compound; case; theory; average length of the Cr–C bonds [Å]; shortest non-bonded O...H distance between molecules [Å]; shortest non-bonded C...H distance between molecules [Å]; intermolecular d_min(H···H) [Å]; shortest non-bonded Cr...C distance between molecules [Å]
solid Cr(C9H10O)(CO)3 (C9H10O has SMILES CC1COc2ccccc21); molecular solid crystallizing in C2/c, primitive cell containing 8 formula units; rev-vdW-DF2; 2.099; 2.18; 2.50; 1.94; 4.30